Cl-adsorbed Pt(110) (θ = 6.9 Cl/nm², initially adsorbate-free surface), A = 0.87 nm² per surface cell by r2SCAN+rVV10 (remark: from a provisional projection; its electronic state is in doubt; r2SCAN+rVV10's magnetism here may be an artefact) => initial-state average ICOHP of the back bonds to Pt left unbroken, for surface Pt that gains 1 added Cl neighbours -1.25 eV, post-modification mean ICOHP of surviving Pt-Pt back bonds at surface Pt bonded to 1 added Cl -1.15 eV